| Compound | Theory | Remark | Energy of the doublet relative to the quartet [kJ/mol] |
|---|---|---|---|
| gaseous ReCl4 | r2SCAN-D4//PBE0-D3(BJ) | a ground state's spin is unsure | 20.4 |